DFT results

an N dangling bond (backed by three Ga) near the interface of Si3N4 on the polar faces of GaN, 0.9 Å into the GaN from interface 2, the N face, (000-1), of GaN against Si3N4, total charge 0, reaction: N• + H2 → N-H + H | DFT (r2SCAN) (remark: one path at one site in one model; the released atom ends up bonded, not free; an end point may not be fully relaxed; not checked against measurements) | E_IS − E(DB⁰) − E(H₂, gas) 0.10 eV | energy at the top of the minimum-energy path relative to the unreacted neutral dangling bond and isolated H₂ 0.36 eV | formation energy of the final state from the neutral dangling bond and gas-phase H₂ -0.50 eV | ΔE of reaction, isolated reactants to isolated products -0.16 eV
near-interface C dangling bond with three Si neighbours in SiO₂ on the polar 4H-SiC surfaces, 0.8 Å into the 4H-SiC from interface 2, the C face, (000-1), of 4H-SiC against SiO2, total charge 0, reaction: C• + H2 → C-H + H | hybrid DFT (HSE06) (remark: one path at one site in one model; this method missed its lab check) | E_IS − E(DB⁰) − E(H₂, gas) 0.68 eV | energy at the top of the minimum-energy path relative to the unreacted neutral dangling bond and isolated H₂ 0.72 eV | ΔE of reaction, isolated reactants to isolated products 0.08 eV